Calculated properties

r²SCAN+rVV10//rev-vdW-DF2 predicts that the adsorbed Si(CH3)(OC(CH3)(CHC(CH3)(O))) species on the (0001) facet of Ru (remark: the same calculation in rev-vdW-DF2 missed its lab check) has a formation energy (gas-phase reference states: CH4, SiH4, H2O, H2) of 2.29 eV.

rev-vdW-DF2 gives CH3CC adsorbed on Mo(321) (remark: this method missed its lab check) a ΔE_f [CH4(g)/H2(g) reference] of 1.54 eV.

r²SCAN+rVV10//rev-vdW-DF2 gives Cu(111)-adsorbed Si(CH3)2(N(C(CH3)(NCH3))(CH3)) (remark: the same calculation in rev-vdW-DF2 missed its lab check) a formation energy (gas-phase reference states: CH4, NH3, SiH4, H2) of 3.64 eV.

rev-vdW-DF2 gives SiHCl2/C54-TiSi2(111) (Si termination, N(CH3)2 precoverage 3.7 nm⁻²) (slab cell with a surface area of 1.36 nm²) (remark: this method missed its lab check on clean surfaces; the layer rearranges into a higher form than its reference, and a lower one may exist) a ΔE_form with HCl, SiH4 and H2 gases as the energy reference of -1.99 eV and a shift in adsorption energy vs. the clean surface (positive if weaker) of 0.30 eV.

optB88-vdW//rev-vdW-DF2 gives CH2C(CH2)O adsorbed on Ir(111) (remark: the same calculation in rev-vdW-DF2 missed its lab check) a ΔE_form with CH4, H2O and H2 gases as the energy reference of 2.13 eV.

HSE06 predicts that an interstitial C defect in the near-interface region of a SiO2/4H-SiC(11-20) stack (4.7 Å into the amorphous SiO2 from interface 1, bonded to 2 O + 1 Si at charge +2, bonded to 1 O + 2 Si at charge -2, Fermi level at the VBM of 4H-SiC, against graphite) (remark: one site in one model; includes a wider rearrangement of the stack; not converged with the cell's size; not checked against measurements) has a formation energy, charge state +2 of 1.58 eV.

r²SCAN gives oxygen interstitial (O_i) in a-In-Ga-Zn-O with In:Ga:Zn = 10:1:1 (Fermi level at the CBM, chemical potential set by ½O2, site forming a peroxide-type O–O dimer in the 0 charge state, with In neighbors at 2.18 and 2.26 Å from one atom and 2.16 and 2.22 Å from the other) (remark: a learned potential made the glass; not checked against measurements, and a related check on crystals missed; a single hole may be bound too weakly; one site in one model) a formation energy of the defect in the -1 charge state of 0.59 eV.

optB88-vdW//rev-vdW-DF2 gives NbH3 adsorbed on Si-terminated NbSi2(10-12) (remark: the same calculation in rev-vdW-DF2 missed its lab check; the surface itself rearranges) a formation energy relative to Nb(s) and H2(g) of -0.62 eV.

optB88-vdW//rev-vdW-DF2 gives Al(hfac) adsorbed on Rh(211) (hfac: hexafluoroacetylacetonate) (remark: the same calculation in rev-vdW-DF2 missed its lab check) a ΔE_f (vs. Al(s), H2O(g), CH4(g), HF(g), H2(g)) of 4.40 eV.

optB88-vdW//rev-vdW-DF2 predicts that SiFI on the Ni/Si-terminated NiSi(010) surface (b < a < c setting) (remark: the same calculation in rev-vdW-DF2 missed its lab check; some starts fell apart, so it may be short-lived) has a formation energy (gas-phase reference states: HF, SiH4, HI, H2) of -3.33 eV.

RPBE//rev-vdW-DF2 gives NH2 adsorbed on Si-terminated tetragonal MoSi2(112) precovered with 16.9 Si per nm² (1.24 nm² cell) (remark: the same calculation in rev-vdW-DF2 missed its lab check on clean surfaces; the surface itself rearranges; the layer rearranges into a lower form than its reference; the layer has a lower arrangement that the search missed) a ΔE_f [NH3(g)/H2(g) reference] of -0.72 eV and a shift in adsorption energy vs. the clean surface (positive if weaker) of -0.02 eV.

r²SCAN+rVV10//rev-vdW-DF2 predicts that CH3N(CH)CCH2 adsorbed on the Al/Co termination of CoAl(110) (remark: the same calculation in rev-vdW-DF2 missed its lab check; the slab's lower magnetic state isn't used) has a ΔE_form with CH4, NH3 and H2 gases as the energy reference of 4.59 eV.

optB88-vdW//rev-vdW-DF2 predicts that Ni(CH2CHCH2)Cp adsorbed on Al/Ni-terminated NiAl(110) precovered with 3.2 I per nm² (0.94 nm² cell) (remark: the same calculation in rev-vdW-DF2 missed its lab check on clean surfaces) has a formation energy (against Ni(CH2CHCH2)Cp(g)) of -0.85 eV and a shift in adsorption energy vs. the clean surface (positive if weaker) of -0.15 eV.

rev-vdW-DF2 gives atomic H adsorbed on Si-terminated MnP-type RhSi(011) (axes b < a < c) (remark: this method missed its lab check) a formation energy E_f with respect to gaseous H2 of -0.29 eV.

optB88-vdW//rev-vdW-DF2 predicts that the Al(N(CH3)2)F fragment adsorbed on the aluminum-terminated (110) surface of Al3Ti (remark: the same calculation in rev-vdW-DF2 missed its lab check) has a ΔE_f (vs. Al(s), CH4(g), NH3(g), HF(g), H2(g)) of -1.70 eV.

optB88-vdW//rev-vdW-DF2 predicts that Ti(CH3C(CH2)CH3)F3 adsorbed on Al-terminated γ-TiAl(110) (remark: the same calculation in rev-vdW-DF2 missed its lab check) has a formation energy relative to Ti(s), CH4(g), HF(g) and H2(g) of -3.83 eV.

HSE06 (relaxed in HSE06) predicts that a substitutional fluorine impurity (F_O) in amorphous InGaZnO4 (Fermi energy at the conduction band edge, ½F2 and ½O2 reference states, O site formerly bound to Ga (1.89 Å), Zn (2.02 Å), In (2.18 Å)) (remark: a learned potential made the glass; not checked against measurements; one site in one model) has a formation energy of the defect in the +1 charge state of -0.93 eV and a formation energy of the defect in the -1 charge state of 1.58 eV.

optB88-vdW//rev-vdW-DF2 gives surface-bound COH on IrSi (011) in the b < a < c axis setting, Si-terminated (remark: the same calculation in rev-vdW-DF2 missed its lab check) a ΔE_form with CH4, H2O and H2 gases as the energy reference of 1.89 eV.

HISS gives interstitial H near the interface of amorphous SiO2 on amorphous InGaZnO4 (model 2) (1.5 Å into the amorphous SiO2 from interface 1, bonded to 1 O at charge +1, bonded to 1 O at charge -1, Fermi level at the VBM of amorphous InGaZnO4, against H2 molecules) (remark: one site in one model; the H stays a proton, with its electrons on the stack's own atoms; not checked against measurements) a formation energy, charge state 0 of 1.07 eV.

DD-PBE0 predicts that an O-O dimer formed by self-trapped holes (peroxide, defect charge +2) in an amorphous oxide with cation ratio In:Ga:Zn = 1:1:4 (within a few Å of an O atom contributing to the VBM, initially threefold coordinated by Zn (1.87, 1.94, 1.96 Å), electron chemical potential at the CBM, perfect film as reference) (remark: a learned potential made the glass; not checked against measurements, and a related check on crystals missed; one site in one model) has a formation energy of the defect in the +2 charge state of 3.46 eV.

HSE06 predicts that an interstitial N2 molecule in amorphous In-Ga-Zn oxide (In:Ga:Zn = 4:2:3) (at a site beside a void where it rests at charge 0 as an N2 molecule, with N bonded to no metal, and N bonded to no metal, Fermi level at the conduction band minimum, against N2 gas) (remark: a learned potential made the glass; not checked against measurements; without dispersion; one site in one model) has a formation energy of the defect in the 0 charge state of 2.37 eV.

r²SCAN+rVV10//rev-vdW-DF2 gives CH3N(CH2)CH2 adsorbed on Al/Ir-terminated IrAl(110) (remark: the same calculation in rev-vdW-DF2 missed its lab check) a ΔE_form with CH4, NH3 and H2 gases as the energy reference of 2.18 eV.

HSE06 gives an O-O dimer formed by self-trapped holes (peroxide, defect charge +2) in an amorphous oxide with cation ratio In:Ga:Zn = 1:3:2 (on atoms within a few Å of an O site at the top of the valence band, originally bonded to Ga at 1.91 Å, Zn at 1.94 Å, In at 2.02 Å, Fermi level at the conduction band minimum, against the perfect film) (remark: a learned potential made the glass; not checked against measurements, and a related check on crystals missed; one site in one model) a formation energy of the defect in the +2 charge state of 4.63 eV.

rev-vdW-DF2 predicts that SiIN(C(CH3)(NCH3))(CH3) adsorbed on Ru/Si-terminated CsCl-type RuSi(110) (remark: this method missed its lab check) has an E_f vs. CH4(g), NH3(g), SiH4(g), HI(g) and H2(g) of 1.24 eV.